Calculated properties

Formula; Space group; System; Theory; Result
Ag2La4O; No. 139; neutral vacancy on the La sublattice (next to 1 Ag and 1 O), 35-site supercell; r2SCAN meta-GGA; density of electronic states g(E) within roughly 0.4 eV on either side of the Fermi level 0.857 states/eV per atom
PdTiZr; No. 123; -; DFT-LDA; density of electronic states g(E) within roughly 0.4 eV on either side of the Fermi level 0.807 states/eV per atom
Ga4InN6Y; No. 8; -; PET-OMat-S (machine-learned potential); "VRH shear modulus G 72.23 GPa; VRH-averaged elastic modulus E 185.9 GPa; Poisson's ratio (Voigt–Reuss–Hill average) 0.287"
ruthenium(III) iodide; No. 148; sheet, 5 layers thick; rVV10; density of electronic states g(E) within roughly 0.2 eV on either side of the Fermi level 1.223 states/eV per atom